First-principles data

InGaZnO4 quenched into the amorphous state at 270 K ps⁻¹, O atom (bonded to 1 In, 1 Ga and 1 Zn; 2.68 Å from the defect) at an O vacancy holding one H (charge -1; as H on metal; the missing O was bonded to 2 In, 1 Ga and 1 Zn; nearest metals In at 1.9 Å, Ga at 1.9 Å, Zn at 2.0 Å, In at 2.7 Å and Ga at 3.6 Å) / r2SCAN (remark: such values missed their lab check; a learned potential made the glass; it may ionize in a larger cell; metals trap two of the electrons, and in HSE06 such forms are almost never as stable as charge +1) / quadrupole coupling C_Q of ¹⁷O: 3.95 MHz / field-gradient asymmetry η: 0.10